DFT results

GGA-PBE run on TaNb4N5 (Cm), [001] axis strained by -3%, remaining dimensions unchanged finished: electronic DOS in a window of about ±0.2 eV centered on the Fermi energy = 0.112 states/eV per atom
DFT-LDA run on Ti3CN2 (P-3m1), (11-20) biaxial strain, ε = +0.5% (remark: doubtful: the k-mesh, or the interpolation on it, may be too coarse) finished: electronic DOS in a window of about ±0.2 eV centered on the Fermi energy = 0.393 states/eV per atom
GGA-PBEsol run on VZn2Al (P4/mmm) finished: electronic DOS in a window of about ±0.2 eV centered on the Fermi energy = 0.331 states/eV per atom, average band velocity magnitude at EF = 4.452 10⁵ m/s
DFT-LDA run on κ-Fe3AlC (Pm-3m) finished: electronic DOS in a window of about ±0.2 eV centered on the Fermi energy = 1.008 states/eV per atom, spin polarisation near the Fermi level = -50.59 %, largest on-site spin moment = 1.229 Bohr magnetons
GGA-PBE run on RuNiGa2 (P4/mmm), under 6 GPa pressure finished: electronic DOS in a window of about ±0.2 eV centered on the Fermi energy = 0.359 states/eV per atom, average band velocity magnitude at EF = 5.440 10⁵ m/s
LAK run on Y2PdInSn4 (P4/mmm) finished: electronic DOS in a window of about ±0.2 eV centered on the Fermi energy = 0.436 states/eV per atom
r²SCAN run on B2 AuZn finished: electronic DOS in a window of about ±0.2 eV centered on the Fermi energy = 0.225 states/eV per atom, average band velocity magnitude at EF = 15.88 10⁵ m/s
r²SCAN run on Sb2S2Te (I4/mmm), under 3 GPa pressure (remark: doubtful) finished: electronic DOS in a window of about ±0.2 eV centered on the Fermi energy = 0.101 states/eV per atom
GGA-PBEsol run on SrNbO3 (Pm-3m), under 10 GPa pressure finished: electronic DOS in a window of about ±0.2 eV centered on the Fermi energy = 0.218 states/eV per atom
SCAN run on C15 ZrZn2 (Fd-3m) finished: electronic DOS in a window of about ±0.2 eV centered on the Fermi energy = 1.228 states/eV per atom
DFT-LDA run on NbMn (R-3m), sheared by +3% between the [1-100] and [0001] axes finished: electronic DOS in a window of about ±0.2 eV centered on the Fermi energy = 0.948 states/eV per atom, average band velocity magnitude at EF = 4.730 10⁵ m/s, elastic strain energy = 0.609 meV atom⁻¹, shearing stress = 0.468 GPa
r²SCAN run on Zr2NbN3 (Immm) finished: electronic DOS in a window of about ±0.2 eV centered on the Fermi energy = 0.344 states/eV per atom
GGA-PBEsol run on GaS (P63/mmc), started as NiAs type finished: electronic DOS in a window of about ±0.2 eV centered on the Fermi energy = 0.296 states/eV per atom, average band velocity magnitude at EF = 7.633 10⁵ m/s
GGA-PBE run on Li2RhGa (F-43m) finished: electronic DOS in a window of about ±0.2 eV centered on the Fermi energy = 0.326 states/eV per atom, average band velocity magnitude at EF = 7.868 10⁵ m/s
rSCAN run on TaAl (P4/mmm), +1% [001] uniaxial strain (remark: doubtful) finished: electronic DOS in a window of about ±0.2 eV centered on the Fermi energy = 0.361 states/eV per atom
LDA+SOC run on AlB2-type YB2 (P6/mmm) finished: electronic DOS in a window of about ±0.2 eV centered on the Fermi energy = 0.334 states/eV per atom, average band velocity magnitude at EF = 5.933 10⁵ m/s
DFT-LDA run on Mg2AuCd (Fm-3m) finished: electronic DOS in a window of about ±0.2 eV centered on the Fermi energy = 0.276 states/eV per atom, average band velocity magnitude at EF = 12.95 10⁵ m/s
r²SCAN+rVV10 run on Pb2Sn2O5Te (I422), at 2 GPa finished: electronic DOS in a window of about ±0.2 eV centered on the Fermi energy = 0.148 states/eV per atom
r²SCAN run on SnSi2CGe2 (Cm) finished: electronic DOS in a window of about ±0.2 eV centered on the Fermi energy = 0.120 states/eV per atom
rev-vdW-DF2 run on MoPI (P-6m2) finished: electronic DOS in a window of about ±0.2 eV centered on the Fermi energy = 0.834 states/eV per atom
PBE+D3(BJ) run on MoCTe (Cmc21) finished: electronic DOS in a window of about ±0.2 eV centered on the Fermi energy = 0.528 states/eV per atom
GGA-PBEsol run on CuIn (Pm-3m) finished: electronic DOS in a window of about ±0.2 eV centered on the Fermi energy = 0.400 states/eV per atom
WC run on Sb2FeAlO6 (C2/m) finished: electronic DOS in a window of about ±0.2 eV centered on the Fermi energy = 0.299 states/eV per atom, spin polarisation near the Fermi level = -62.56 %
r²SCAN run on rhombohedral Bi (remark: doubtful) finished: electronic DOS in a window of about ±0.2 eV centered on the Fermi energy = 0.064 states/eV per atom
AM05 run on TiNb2N3 (P-3m1) finished: electronic DOS in a window of about ±0.2 eV centered on the Fermi energy = 0.434 states/eV per atom
LDA (VWN) run on CrSb (P63/mmc), in the unit cell of CrAs finished: electronic DOS in a window of about ±0.2 eV centered on the Fermi energy = 0.790 states/eV per atom, average band velocity magnitude at EF = 2.926 10⁵ m/s, spin polarisation near the Fermi level = 8.99 %, largest on-site spin moment = 1.645 Bohr magnetons; vs experimental value: unstrained CrSb (B8_1 (NiAs type), P63/mmc): ordered moment 2.7 μB (for Cr, given as 2S, below Neel point, neutron diffraction)
LAK run on Pb3Si (R3m) finished: electronic DOS in a window of about ±0.2 eV centered on the Fermi energy = 0.259 states/eV per atom
GGA-PBEsol run on AuCoAs (P-62m) finished: electronic DOS in a window of about ±0.2 eV centered on the Fermi energy = 0.988 states/eV per atom, spin polarisation near the Fermi level = -58.41 %, largest on-site spin moment = 0.889 Bohr magnetons
r²SCAN+D3(BJ) run on rock-salt GeC (Fm-3m) finished: electronic DOS in a window of about ±0.2 eV centered on the Fermi energy = 0.387 states/eV per atom, average band velocity magnitude at EF = 7.127 10⁵ m/s
GGA-PBEsol run on Au2AgSn (Amm2), +1.5% [001] uniaxial strain finished: electronic DOS in a window of about ±0.2 eV centered on the Fermi energy = 0.290 states/eV per atom, elastic strain energy = 0.179 meV atom⁻¹, uniaxial stress (tension positive) = 0.331 GPa
GGA-PBEsol run on GaAl (R-3m), sheared by +1.5% between the [1-100] and [0001] axes finished: electronic DOS in a window of about ±0.2 eV centered on the Fermi energy = 0.411 states/eV per atom, average band velocity magnitude at EF = 14.07 10⁵ m/s, elastic strain energy = 0.106 meV atom⁻¹, shearing stress = 0.091 GPa
DFT-LDA run on AuCuCd2Pb2 (F222) (remark: doubtful) finished: electronic DOS in a window of about ±0.2 eV centered on the Fermi energy = 0.348 states/eV per atom